First-principles data

Q: What does GGA-PBE give for SnGe2S3 (P3m1)?
A: The heat of formation is -0.27 eV/atom.

Q: What does GGA-PBEsol give for Ge7S2Se5 (R-3m)?
A: The heat of formation is -0.29 eV/atom.

Task: estimate the WC result for BiPbGeTaO6 (F-43m).
Answer: heat of formation -1.50 eV/atom

Q: What does r²SCAN give for FeCrSiGe (P2_1) (remark: doubtful: it includes the strain energy of another functional's geometry)?
A: The heat of formation is -0.02 eV/atom.